Computed values

crystal, symmetry, case, functional, εs, observed
monoclinic MgTiO3, C2/m, -, DFT (PBEsol), 10.0, "MgTiO3 (R-3): static permittivity 17 (ceramic, at 5 GHz)"
orthorhombic Ca2MgO3, Immm, 1.5 GPa, DFT (r2SCAN), 73.7, -